Computed values

- rock-salt cadmium(II) sulfide in Fm-3m, No. 225: r²SCAN theoretical density 5.90 g/cm³, energy above the convex hull of competing phases 80 meV/atom [observed: CdS (greenockite, P63mc): density = 4.8 g/cm³ (specific gravity of mineral)]
- orthorhombic In4AsP3 in Amm2, No. 38: r²SCAN+rVV10 theoretical density 4.98 g/cm³, energy above the convex hull of competing phases 4 meV/atom, atomisation energy per atom 3.39 eV/atom
- monoclinic BiBO3 (bismuth orthoborate) in Cc, No. 9: r²SCAN+rVV10 theoretical density 7.04 g/cm³, energy above the convex hull of competing phases 17 meV/atom, atomisation energy per atom 5.51 eV/atom
- CaCu3O4 in Cmmm: r²SCAN+rVV10 theoretical density 5.19 g/cm³, energy above the convex hull of competing phases 80 meV/atom, atomisation energy per atom 4.62 eV/atom